First-principles data

| crystal | case | functional | remark | result |
|---|---|---|---|---|
| model SiOCH: methylated a-SiO2, 2.8 Si-CH3 nm⁻², 1.4 OH nm⁻² | RuO4 adsorbed on a full inhibitor layer of HCOOH (bound by HCOOH + OH* → CHO2* + H2O; 1.4 per nm²), surface cell area 1.45 nm², p = 10 Pa | transition-state theory on rev-vdW-DF2//r2SCAN+rVV10 | not checked against measurements; one patch of a glass that a learned potential made; the slab may have a lower form; with estimated vibrations | log10 θeq of the intact molecule at 250 °C, neglecting reactions -8.5 |
| bare Mo(110) | bis(acetylacetonato)dioxomolybdenum adsorbed on a full inhibitor layer of acetic acid (bound by AcOH → C2H3O* + O* + ½ H2; 3.9 per nm²), less one molecule per cell,, 1.54 nm² cell, gas at 10 Pa | transition-state theory on rev-vdW-DF2//r2SCAN+rVV10 | not checked against measurements; with estimated vibrations | log10 θeq of the intact molecule at 250 °C, neglecting reactions 0.0 |
| bare Ru(0001) | dicarbonyl(cyclopentadienyl)cobalt adsorbed on a full inhibitor layer of butanethiol (bound by BuSH → C4H9S* + ½ H2; 5.7 per nm²), 1.57 nm² cell, gas at 10 Pa | transition-state theory on rev-vdW-DF2//r2SCAN+rVV10 | not checked against measurements; with estimated vibrations | log10 θeq of the intact molecule at 250 °C, neglecting reactions -10.9 |
| amorphous HfO2 with 6.7 OH per nm² | tetrakis(dimethylamido)hafnium adsorbed on a full inhibitor layer of methanethiol (bound by MeSH + OH* → CH3S* + H2O; 3.3 per nm²), less one molecule per cell,, 1.19 nm² cell, gas at 10 Pa | transition-state theory on HSE06-D3(BJ)//r2SCAN+rVV10 | not checked against measurements; one patch of a glass that a learned potential made; with estimated vibrations | log10 θeq of the intact molecule at 250 °C, neglecting reactions -1.7 |
| NH2/NH-terminated amorphous Si3N4 (4.3 NH2/nm², 4.3 NH/nm²) | tricarbonyl(trimethylenemethane)ruthenium adsorbed on a full inhibitor layer of acetic acid (bound by AcOH + NH2* → C2H3O2* + NH3; 4.3 per nm²), less one molecule per cell,, surface cell area 1.16 nm², p = 10 Pa | transition-state theory on ωB97M-V//r2SCAN+rVV10 | not checked against measurements; one patch of a glass that a learned potential made; the slab has a lower form; with estimated vibrations | log10 θeq of the intact molecule at 250 °C, neglecting reactions -7.5 |
| amorphous Al2O3 with 7.2 OH per nm² | HfCl4 adsorbed on a full inhibitor layer of butylphosphonic acid (bound by BuPO3H2 + OH* → PC4H10O3* + H2O; 5.4 per nm²), 1.11 nm² cell, gas at 10 Pa | transition-state theory on r2SCAN+rVV10 | not checked against measurements; one patch of a glass that a learned potential made; the reference layer relaxed to a lower form; the slab has a lower form; with estimated vibrations | log10 θeq of the intact molecule at 250 °C, neglecting reactions -9.5 |
| clean NiAl(110) | MoCl5 adsorbed on a full inhibitor layer of aniline (bound by aniline → C6H6N* + ½ H2; 4.3 per nm²), surface cell area 0.92 nm², p = 10 Pa | transition-state theory on r2SCAN+rVV10 | not checked against measurements; the adsorbed precursor is ionized, so this holds only at about one per cell; with estimated vibrations | log10 θeq of the intact molecule at 400 °C, neglecting reactions -6.0 |
| Cu2O(100) with 5.6×10¹⁴ cm⁻² bridging OH (copper native oxide model) | MoCl5 adsorbed on a full inhibitor layer of butylphosphonic acid (bound by BuPO3H2 + OH* → PC4H10O3* + H2O; 5.6 per nm²), less one molecule per cell,, surface cell area 1.43 nm², p = 10 Pa | transition-state theory on r2SCAN+rVV10 | not checked against measurements; its electronic state is in doubt; the adsorbed precursor is ionized, so this holds only at about one per cell; the reference layer relaxed to a lower form; with estimated vibrations | log10 θeq of the intact molecule at 400 °C, neglecting reactions -3.7 |